Simulation summary

crystal & case & method & remark & energy required to fully detach neutral SiH$_2$ without re-optimisation of either fragment [eV] \\
\hline
Si(100)-(2×1), with one H on each dimer atom, then modified (added HCl: 0.8 per nm²) & recoil ejection of SiH2 from the surface, kick along the outward normal to the group SiH2 as a whole, which has 2 Si-Si bonds to the surface and whose Si lies 1.78 Å below the highest atom, 1.18 nm² cell at 0 K & RPBE on r2SCAN geometries & the same calculation in r2SCAN missed its lab check on differences between elements' cohesive energies & 4.37 \\